Calculated properties

Calculations on Zr$_{5}$TiAl$_{3}$ [P6$_{3}$/mcm] with r2SCAN yield a bulk modulus B$_{0}$ of 107 GPa.

With r2SCAN+rVV10, we obtain for Sr$_{5}$IrSnN$_{2}$ [P4/mmm] a bulk modulus B$_{0}$ of 52 GPa.

Calculations on Be(NO3)2·4H2O [I-42d] with r2SCAN+rVV10 yield a bulk modulus B$_{0}$ of 26 GPa.

Calculations on Na$_{5}$CuO$_{2}$S [P4/mmm] with r2SCAN yield a bulk modulus B$_{0}$ of 42 GPa.

With r2SCAN, we obtain for KZnP [P6$_{3}$/mmc] a bulk modulus B$_{0}$ of 42 GPa.

With r2SCAN+rVV10, we obtain for Bi$_{2}$GeS$_{4}$ [Pnma] a bulk modulus B$_{0}$ of 26 GPa.

With r2SCAN, we obtain for InGa$_{12}$Al$_{6}$ [R$\bar{3}$m] a bulk modulus B$_{0}$ of 62 GPa.

Calculations on Ag$_{3}$AuSe$_{2}$ [I4$_{1}$32] with r2SCAN yield a bulk modulus B$_{0}$ of 57 GPa.

Calculations on LiSrAl3N4 [P-1] with r2SCAN yield a bulk modulus B$_{0}$ of 139 GPa.

Calculations on V4Zn5 [I4/mmm] with r2SCAN yield a bulk modulus B$_{0}$ of 114 GPa.

With r2SCAN, we obtain for Sr2Cu3AuGe4 [P-4m2] a bulk modulus B$_{0}$ of 80 GPa.

Calculations on lead tetraborate [Pmn2$_{1}$] with r2SCAN yield a bulk modulus B$_{0}$ of 159 GPa.

With r2SCAN, we obtain for Eu3AuO6 [P-1] a bulk modulus B$_{0}$ of 129 GPa.

With r2SCAN, we obtain for Li$_{4}$Sr$_{3}$Ge$_{2}$N$_{6}$ [C2/m] a bulk modulus B$_{0}$ of 92 GPa.

Calculations on Y$_{4}$Bi$_{2}$AsSe [P2/m] with r2SCAN+rVV10 yield a bulk modulus B$_{0}$ of 71 GPa.

Calculations on TiNi$_{8}$ [I4/mmm] with r2SCAN yield a bulk modulus B$_{0}$ of 214 GPa.

With r2SCAN, we obtain for Sc4PS2 [Cmcm] a bulk modulus B$_{0}$ of 101 GPa.

Calculations on CuAg$_{4}$Ga$_{2}$ [Cmmm] with r2SCAN yield a bulk modulus B$_{0}$ of 95 GPa.

With r2SCAN, we obtain for Ta$_{4}$W$_{2}$Mo$_{3}$ [P$\bar{3}$m1] a bulk modulus B$_{0}$ of 251 GPa.

Calculations on BaThTe4 [C2/m] with r2SCAN+rVV10 yield a bulk modulus B$_{0}$ of 41 GPa.

With r2SCAN, we obtain for CaPd4ZnSn2 [R-3m] a bulk modulus B$_{0}$ of 75 GPa.

With r2SCAN, we obtain for Au$_{14}$ZnSn [P4/mmm] a bulk modulus B$_{0}$ of 143 GPa.

Calculations on ZnFeO(AsO$_{4}$) [P2$_{1}$2$_{1}$2$_{1}$] with r2SCAN+U yield a bulk modulus B$_{0}$ of 70 GPa.

Calculations on Hf$_{2}$V$_{3}$Ru [R$\bar{3}$m] with r2SCAN yield a bulk modulus B$_{0}$ of 186 GPa.

With r2SCAN, we obtain for TiNbPt$_{2}$ [P4/mmm] a bulk modulus B$_{0}$ of 229 GPa.

Calculations on MgZr$_{3}$Ti$_{2}$ [P4/mmm] with r2SCAN yield a bulk modulus B$_{0}$ of 82 GPa.

Calculations on MnHf$_{4}$(PO$_{4}$)$_{6}$ [R$\bar{3}$] with r2SCAN+U yield a bulk modulus B$_{0}$ of 105 GPa.

With r2SCAN, we obtain for orthorhombic Y₃MgCuAu₂In₂ [Amm2] a bulk modulus B$_{0}$ of 84 GPa.

With r2SCAN+U, we obtain for Cr$_{2}$MoF$_{8}$ [C2/m] a bulk modulus B$_{0}$ of 76 GPa.

Calculations on ScNbCo$_{4}$ [F$\bar{4}$3m] with r2SCAN yield a bulk modulus B$_{0}$ of 171 GPa.

Calculations on SrCaGa$_{2}$Sn$_{2}$ [P6$_{3}$/mmc] with r2SCAN yield a bulk modulus B$_{0}$ of 46 GPa.

Calculations on Zr$_{2}$Ru$_{3}$Sb$_{2}$ [R3m] with r2SCAN yield a bulk modulus B$_{0}$ of 180 GPa.